At the HISS level, Mo in an interstitial position (Mo_i) in monoclinic HfO2 (P21/c) (net spin 1 μB at charge +3 and 2 μB at charge +2, in a metastable form at charge +2) (remark: a lower electronic state was found; such values missed their lab check) shows an E(q = +3, Req of q = +2) − E(q = +3, Req of q = +3) of 1.51 eV, a Huang–Rhys factor in charge state +3, starting from the geometry of charge state +2 of 45, a ħΩ (charge +3, +3/+2 configuration coordinate) of 29 meV, an E(q = +2, Req of q = +3) − E(q = +2, Req of q = +2) of 1.51 eV, a Huang–Rhys factor in charge state +2, starting from the geometry of charge state +3 of 63 and a ħΩ (charge +2, +3/+2 configuration coordinate) of 21 meV.
At the HISS level, a vanadium substitutional in diamond cubic Si (net spin 1 μB at charge 0 and 2 μB at charge -1) (remark: the spin is unsure; such values missed their lab check) shows an E(q = 0, Req of q = -1) − E(q = 0, Req of q = 0) of 0.04 eV, a Huang–Rhys factor in charge state 0, starting from the geometry of charge state -1 of 1.4, a ħΩ (charge 0, 0/-1 configuration coordinate) of 30 meV, an E(q = -1, Req of q = 0) − E(q = -1, Req of q = -1) of 0.04 eV, a Huang–Rhys factor in charge state -1, starting from the geometry of charge state 0 of 1.4 and a ħΩ (charge -1, 0/-1 configuration coordinate) of 30 meV.
According to HISS, Ru replacing Zr (RuZr) in monoclinic ZrO2 (net spin 3 μB at charge +1 and 2 μB at charge 0) (remark: such values missed their lab check) has an E(q = +1, Req of q = 0) − E(q = +1, Req of q = +1) of 0.89 eV, a Huang–Rhys factor in charge state +1, starting from the geometry of charge state 0 of 16, a ħΩ (charge +1, +1/0 configuration coordinate) of 49 meV, an E(q = 0, Req of q = +1) − E(q = 0, Req of q = 0) of 0.94 eV, a Huang–Rhys factor in charge state 0, starting from the geometry of charge state +1 of 17 and a ħΩ (charge 0, +1/0 configuration coordinate) of 50 meV.
At the DD-r2SCAN level, N on the Si site (NSi) in beta-Si3N4 (P63/m) (net spin 1 μB at charge 0 and 0 μB at charge -1, in a metastable form at charge 0) (remark: such values missed their lab check) shows an E(q = 0, Req of q = -1) − E(q = 0, Req of q = 0) of 0.92 eV, a Huang–Rhys factor in charge state 0, starting from the geometry of charge state -1 of 11, a ħΩ (charge 0, 0/-1 configuration coordinate) of 76 meV, an E(q = -1, Req of q = 0) − E(q = -1, Req of q = -1) of 0.98 eV, a Huang–Rhys factor in charge state -1, starting from the geometry of charge state 0 of 11 and a ħΩ (charge -1, 0/-1 configuration coordinate) of 85 meV.
According to DD-r2SCAN, W in an interstitial position (W_i) in wurtzite GaN (net spin 0 μB at charge +4 and 1 μB at charge +3, in a metastable form at charge +4) (remark: such values missed their lab check) has an E(q = +4, Req of q = +3) − E(q = +4, Req of q = +4) of 0.66 eV, a Huang–Rhys factor in charge state +4, starting from the geometry of charge state +3 of 21, a ħΩ (charge +4, +4/+3 configuration coordinate) of 27 meV, an E(q = +3, Req of q = +4) − E(q = +3, Req of q = +3) of 0.71 eV, a Huang–Rhys factor in charge state +3, starting from the geometry of charge state +4 of 22 and a ħΩ (charge +3, +4/+3 configuration coordinate) of 28 meV.
At the HSE06 level, the Si self-interstitial (Si_i) in alpha-quartz SiO2 (net spin 0 μB at charge +2 and 1 μB at charge +1, in a metastable form at charge +1) (remark: such values missed their lab check) shows an E(q = +2, Req of q = +1) − E(q = +2, Req of q = +2) of 1.33 eV and an E(q = +1, Req of q = +2) − E(q = +1, Req of q = +1) of 1.89 eV.
At the HSE06 level, Pt in an interstitial position (Pt_i) in 4H-SiC (net spin 1 μB at charge -1 and 0 μB at charge -2) (remark: such values missed their lab check) shows an E(q = -1, Req of q = -2) − E(q = -1, Req of q = -1) of 0.53 eV, a Huang–Rhys factor in charge state -1, starting from the geometry of charge state -2 of 12, a ħΩ (charge -1, -1/-2 configuration coordinate) of 40 meV, an E(q = -2, Req of q = -1) − E(q = -2, Req of q = -2) of 0.48 eV, a Huang–Rhys factor in charge state -2, starting from the geometry of charge state -1 of 9.9 and a ħΩ (charge -2, -1/-2 configuration coordinate) of 42 meV.